Compound & Functional & Remark & Result \\
\hline
ZnO(112̄0) with an InGaO₃(0001) overlayer, coincidence cell 3 & r2SCAN+rVV10 & - & work of separation W_sep 1.80 J/m²; minimum interfacial distance 1.90 Å; interface dipole potential step ΔV -0.316 eV \\
P213 ZrOS(100) on P-4m2 InGaAs2(001) [zincblende (100)], fit 3 & r2SCAN+rVV10 & - & work of separation W_sep 1.67 J/m²; minimum interfacial distance 2.60 Å; interface dipole potential step ΔV -0.405 eV \\
Fm-3m PaAs(100) on Fm-3m Au(100) & r2SCAN+rVV10 & - & work of separation W_sep 2.26 J/m²; minimum interfacial distance 3.13 Å; work function of the film minus that of the substrate -1.90 eV \\
Au(111) with a Sr(0001) overlayer & r2SCAN+rVV10 & - & work of separation W_sep 2.21 J/m²; minimum interfacial distance 2.91 Å; work function of the film minus that of the substrate -2.44 eV \\
GaAs(110) with a RbIO₃(112̄0) overlayer & r2SCAN+rVV10 & - & work of separation W_sep 0.469 J/m²; minimum interfacial distance 1.72 Å; interface dipole potential step ΔV -0.922 eV \\
tetragonal ZrO₂(100) with a SrO(100) overlayer, coincidence cell 3 & r2SCAN+rVV10 & - & work of separation W_sep 1.91 J/m²; minimum interfacial distance 2.22 Å; interface dipole potential step ΔV -2.42 eV \\
Rb₂O(100) with a SnSe(010) [Cmcm] overlayer & r2SCAN+rVV10 & - & work of separation W_sep 0.371 J/m²; minimum interfacial distance 3.46 Å; interface dipole potential step ΔV 2.45 eV \\
Cu(111) with a ZrRu(110) overlayer, coincidence cell 2 & r2SCAN+rVV10 & - & work of separation W_sep 3.59 J/m²; minimum interfacial distance 2.52 Å; work function of the film minus that of the substrate -0.650 eV \\
LaSb(100) with a Re(0001) overlayer & r2SCAN+rVV10 & - & work of separation W_sep 2.26 J/m²; minimum interfacial distance 2.79 Å; work function of the film minus that of the substrate 1.27 eV \\
R-3m Y2C(0001) on P21/c ZrO2(110) & r2SCAN+rVV10 & this method failed a lab check: work of separation & work of separation W_sep 1.70 J/m² \\
TlErS₂(0001) with a TiSi₂(021) [Cmcm] overlayer & r2SCAN+rVV10 & this method failed a lab check: work of separation & work of separation W_sep 0.360 J/m² \\
P63/mmc Ti3SiC2(0001) on Fm-3m CoSi2(110) & r2SCAN+rVV10 & - & work of separation W_sep 4.82 J/m²; minimum interfacial distance 2.31 Å; work function of the film minus that of the substrate -0.179 eV \\
AuSn₄(001) with an In(101) overlayer, coincidence cell 3 & r2SCAN+rVV10 & - & work of separation W_sep 0.999 J/m²; minimum interfacial distance 2.92 Å; work function of the film minus that of the substrate -0.307 eV \\
SrTiO₃(110) with a MgGeP₂(001) overlayer, coincidence cell 4 & r2SCAN+rVV10 & - & work of separation W_sep 1.13 J/m²; minimum interfacial distance 1.72 Å; interface dipole potential step ΔV 1.12 eV \\
La₂Pd₂O₅(100) with a Bi₂O₂Se(112) overlayer & r2SCAN+rVV10 & - & work of separation W_sep 1.41 J/m²; minimum interfacial distance 2.16 Å; interface dipole potential step ΔV 0.516 eV \\
SnO₂(110) with a ZnSnSb₂(101) overlayer, coincidence cell 2 & r2SCAN+rVV10 & - & work of separation W_sep 1.03 J/m²; minimum interfacial distance 1.92 Å; interface dipole potential step ΔV -1.49 eV \\